First-principles data

formula  symmetry  case  method  WF [eV]
TiHg intermetallic  P4/mmm  (110) face, 12.7 Å film  MVS  4.05